Computed values

crystal; space group; functional; average volume per atom [Å³/atom]
MnTiSb; P63/mmc; GGA-PBEsol; 16